With r²SCAN+rVV10 in VASP, we obtain for a single Ni adatom on Si(100)-(2×1), with one OH and one H on each dimer, and every OH on the same side of the row (remark: this method missed its lab check on barriers; the search for paths was incomplete; it lies within the top layers, so is no ordinary adatom; the saddle lies beneath the surface) an E_d (hopping, easiest direction) of 0.777 eV.

With RPBE, we obtain for a single Co adatom on the Ta_0.75Zr_0.25 top layer of Ta(110) (remark: not checked against measurements; functionals disagree on its spin; the added element's arrangement is assumed) an E_d (hopping, easiest direction) of 1.009 eV.

With GGA-PBEsol, we obtain for a single Ag adatom on bare monoclinic ZrO2(-111) (remark: the same calculation in r2SCAN+rVV10 missed its lab check on barriers) an E_d (hopping, easiest direction) of 0.269 eV.

With r²SCAN+rVV10, we obtain for an individual Zr atom on the (110) surface of Nb (remark: this method missed its lab check on barriers) an E_d (hopping, easiest direction) of 0.155 eV.

With GGA-PBEsol, we obtain for an individual N atom on the (0001) surface of Zr (remark: the same calculation in r2SCAN+rVV10 missed its lab check on barriers; the adatom is metastable, as it's lower once it enters or rearranges the surface) an E_d (hopping, easiest direction) of 0.761 eV.

Calculations on the Rh adatom on single-layer 1T-ZrS2 with HSE06//r²SCAN+rVV10 (remark: the same calculation in r2SCAN+rVV10 missed its lab check on barriers) yield an E_d (hopping, easiest direction) of 0.907 eV.

With r²SCAN+rVV10, we obtain for a single Mn atom adsorbed on W(110) at a biaxial strain of −1.5% (remark: not checked against measurements) an E_d (hopping, easiest direction) of 0.340 eV.

With r²SCAN+rVV10, we obtain for a single Mo adatom on the Al_0.75W_0.25 top layer of Al(111) (remark: not checked against measurements; a lower route may have been missed; the adatom is partly embedded, or the surface buckles under it; the added element's arrangement is assumed) an E_d (hopping, easiest direction) of 1.704 eV and an E_exch, barrier for swapping with a top-layer atom of 0.866 eV.